crystal  case  theory  remark  result
Cl_i in a-In-Ga-O (In:Ga = 1:2)  mean over sites, Fermi level at the conduction band minimum, against ½Cl₂  HSE06 hybrid DFT  a learned potential made the glass; not checked against measurements  formation energy (charge -1) -0.42 eV
chlorine interstitial (Cl_i) in amorphous InGaZnO₄  at a site where it rests at charge -1 as a chloride ion, with Cl bonded to In at 2.58 Å, Fermi level at the conduction band minimum, against ½Cl2  HISS  a learned potential made the glass; not checked against measurements; one site in one model  formation energy (charge -1) -1.71 eV
SiBrI adsorbed on Si-terminated Mo3Si(110)  -  optB88-vdW//rev-vdW-DF2  the same calculation in rev-vdW-DF2 missed its lab check; some starts fell apart, so it may be short-lived  formation energy (against HBr(g), SiH4(g), HI(g) and H2(g)) -2.85 eV
Rh(cyclo[CH2CH2CHCHCH2CHCHCH])(EtCp) adsorbed on Rh(111)  -  rev-vdW-DF2  this method missed its lab check  formation energy (against Rh(s), CH4(g) and H2(g)) 12.19 eV
atomic O adsorbed on Ru(0001) precovered with 1.3 dmbd per nm²  1.59 nm² cell, dmbd: 2,3-dimethylbutadiene  RPBE//rev-vdW-DF2  the same calculation in rev-vdW-DF2 missed its lab check on clean surfaces  formation energy (against H2O(g) and H2(g)) -0.25 eV
O adatom on Mo(111)  -  optB88-vdW//rev-vdW-DF2  the same calculation in rev-vdW-DF2 missed its lab check  formation energy (against H2O(g) and H2(g)) -1.39 eV
AlH on Co(0001)  -  optB88-vdW//rev-vdW-DF2  the same calculation in rev-vdW-DF2 missed its lab check  formation energy (against Al(s) and H2(g)) -0.85 eV
H_i near the a-ZrO₂/a-Al₂O₃ interface  depth of 1.7 Å in amorphous Al₂O₃ from interface 1, 1 O neighbor(s) in charge state +1, 1 Al neighbor(s) in charge state -1, EF = E_VBM of a-ZrO₂, referenced to molecular H₂  HISS  one site in one model; the H stays a proton, with its electrons on the stack's own atoms; not checked against measurements  formation energy (charge 0) 1.40 eV
CH adsorbed on Si-terminated CoSi2(111) precovered with 13.5 Si per nm²  1.12 nm² cell  r2SCAN+rVV10//rev-vdW-DF2  the same calculation in rev-vdW-DF2 missed its lab check on clean surfaces  formation energy (against CH4(g) and H2(g)) 0.79 eV; change in adsorption energy from the clean surface (positive if weaker) -1.11 eV
Al(CH₃)Cl adspecies on the Al termination of RuAl(100)  -  RPBE//rev-vdW-DF2  the same calculation in rev-vdW-DF2 missed its lab check  formation energy (against Al(s), CH4(g), HCl(g) and H2(g)) -0.74 eV
CH2CHC adsorbed on N-terminated ε-TaN(10-11)  -  rev-vdW-DF2  this method missed its lab check  formation energy (against CH4(g) and H2(g)) 2.02 eV
Ti(CH₂)Cl₃ adspecies on the Al termination of Al₃Ti(110)  -  optB88-vdW//rev-vdW-DF2  the same calculation in rev-vdW-DF2 missed its lab check; some starts fell apart, so it may be short-lived  formation energy (against Ti(s), CH4(g), HCl(g) and H2(g)) -4.84 eV
IrOCp adsorbed on Ir(111)  -  RPBE//rev-vdW-DF2  the same calculation in rev-vdW-DF2 missed its lab check  formation energy (against Ir(s), CH4(g), H2O(g) and H2(g)) 7.54 eV
amorphous indium zinc oxide (5:1 In:Zn) with one O replaced by N  O position with first-shell In at 2.09, 2.10, 2.16 Å in the undefected host, EF at the CB minimum, (1/2)N₂ and (1/2)O₂ as energy references  r2SCAN meta-GGA  a learned potential made the glass; not checked against measurements, and a related check on crystals missed; a single hole may be bound too weakly; one site in one model; may include the glass's own relaxation  formation energy (charge 0) 4.89 eV
interstitial molecular O₂ in amorphous In-Ga-Zn-O with In:Ga:Zn of 4:2:3  at a site beside a void where it rests at charge -1 as a superoxide ion, with O bonded to Zn at 2.10 Å, Zn at 2.17 Å, and O bonded to Zn at 2.05 Å, Zn at 2.48 Å, Fermi level at the conduction band minimum, against O2 gas  HISS  a learned potential made the glass; not checked against measurements, and a related check on crystals missed; without dispersion; one site in one model; includes a lasting rearrangement of the glass  formation energy (charge -1) 0.20 eV
H interstitial defect near the Al₂O₃–GaN(0001) interface  5.1 Å into the amorphous Al2O3 from interface 1, the Ga face, (0001), of GaN against Al2O3, bonded to 1 O at charge +1, bonded to 1 Al at charge -1, Fermi level at the VBM of GaN, against H2 molecules  r2SCAN meta-GGA  one site in one model; not checked against measurements  formation energy (charge -1) 2.92 eV
CH₃CH* on Si-terminated HfSi(210) (cell axes b < c < a)  -  r2SCAN+rVV10//rev-vdW-DF2  the same calculation in rev-vdW-DF2 missed its lab check  formation energy (against CH4(g) and H2(g)) 1.11 eV
WH on W(110)  -  rev-vdW-DF2  this method missed its lab check  formation energy (against W(s) and H2(g)) 0.82 eV
N on O's site in amorphous In-Ga-Zn oxide (In:Ga:Zn = 1:1:2)  at an O site originally bonded to Ga at 1.86 Å, Ga at 1.88 Å, Zn at 1.99 Å, Fermi level at the conduction band minimum, against ½N2 and ½O2  HSE06 hybrid DFT  a learned potential made the glass; not checked against measurements, and a related check on crystals missed; one site in one model; includes a lasting rearrangement of the glass  formation energy (charge +1) 6.08 eV
Ti(N(CH3)2)2Cp adsorbed on N/Ti-terminated TiN(100)  -  r2SCAN+rVV10//rev-vdW-DF2  the same calculation in rev-vdW-DF2 missed its lab check  formation energy (against Ti(s), CH4(g), NH3(g) and H2(g)) 6.33 eV
O_i in a-In-Ga-O (In:Ga = 2:1)  site geometry at q = 0: peroxide, O(1)–Ga 2.07 Å, O(1)–In 2.31, 2.55 Å, O(2)–In 2.14, 2.19 Å, EF = EC, ½O₂ reference  HISS  a learned potential made the glass; not checked against measurements, and a related check on crystals missed; a single hole may be bound too weakly; one site in one model  formation energy (charge -1) 0.27 eV
SiHCl adsorbed on Si-terminated TaSi2(10-12)  -  RPBE//rev-vdW-DF2  the same calculation in rev-vdW-DF2 missed its lab check  formation energy (against SiH4(g), HCl(g) and H2(g)) -1.01 eV
Mo(cyclo[CCHCHCHCH])Cp adsorbed on Si-terminated hexagonal MoSi2(10-11)  -  RPBE//rev-vdW-DF2  the same calculation in rev-vdW-DF2 missed its lab check  formation energy (against Mo(s), CH4(g) and H2(g)) 12.47 eV
F on O's site in amorphous In-Ga oxide (In:Ga = 1:1)  at an O site originally bonded to Ga at 1.88 Å, Ga at 1.90 Å, In at 2.18 Å, Fermi level at the conduction band minimum, against ½F2 and ½O2  HSE06 (relaxed in HSE06)  a learned potential made the glass; not checked against measurements; one site in one model; may include the glass's own relaxation  formation energy (charge +1) -0.28 eV; formation energy (charge -1) 0.96 eV
interstitial N₂ in a-Ga₂O₃  void-adjacent site where it sits as molecular N₂ in charge state 0, neither N bonded to a metal, EF at the CBM, relative to N₂ gas  HSE06 (relaxed in HSE06)  a learned potential made the glass; not checked against measurements; without dispersion; one site in one model  formation energy (charge 0) 0.83 eV
oxygen vacancy near the a-Al₂O₃/a-SiO₂ interface  5.2 Å into the amorphous Al₂O₃ from interface 1, site bonded to 4 Al, EF at the VBM of amorphous Al₂O₃, vs. O₂ molecules  r2SCAN meta-GGA  one site in one model; includes a wider rearrangement of the stack; not converged with the cell's size; not checked against measurements  formation energy (charge +1) 3.94 eV
Al(Me-amd)I adsorbed on Al/Ni-terminated NiAl(110)  Me-amd: N,N'-dimethylacetamidinate  rev-vdW-DF2  this method missed its lab check  formation energy (against Al(s), CH4(g), NH3(g), HI(g) and H2(g)) 0.69 eV
interstitial O₂ molecule in a-InZnO with In:Zn = 1:5  void-adjacent site average, EF = E_CBM, vs. O₂(g)  HSE06 hybrid DFT  a learned potential made the glass; not checked against measurements, and a related check on crystals missed; without dispersion; the sites that gave a value needn't be typical  formation energy (charge 0) 1.57 eV
SiCH₃ adsorbed on the O-precovered (7.7 nm⁻²), Co/Si-terminated CoSi(100) surface  periodic surface cell of 1.17 square nanometres  RPBE//rev-vdW-DF2  the same calculation in rev-vdW-DF2 missed its lab check on clean surfaces; the surface itself rearranges; the layer rearranges into a lower form than its reference  formation energy (against CH4(g), SiH4(g) and H2(g)) 0.00 eV; change in adsorption energy from the clean surface (positive if weaker) -0.21 eV
Ni(cyclo[CCHCHCHCH])(NO) adsorbed on Ni-terminated δ-Ni2Si(100) (axes b < a < c)  -  rev-vdW-DF2  this method missed its lab check  formation energy (against Ni(s), CH4(g), NH3(g), H2O(g) and H2(g)) 7.36 eV
CH₂CH adsorbed on the Al/Sc-terminated Al₃Sc(111) surface  -  r2SCAN+rVV10//rev-vdW-DF2  the same calculation in rev-vdW-DF2 missed its lab check  formation energy (against CH4(g) and H2(g)) 2.19 eV
interstitial hydrogen near the interfaces of a HfO₂/SiO₂ bilayer dielectric on Si(110)  2.7 Å into the amorphous SiO2 from interface 3, the second interface of SiO2 with HfO2, bonded to 1 O at charge +1, bonded to 2 Hf at charge -1, Fermi level at the VBM of Si, against H2 molecules  HISS  one site in one model; its depth differs with its charge; not checked against measurements  formation energy (charge +1) -1.43 eV; formation energy (charge -1) 0.89 eV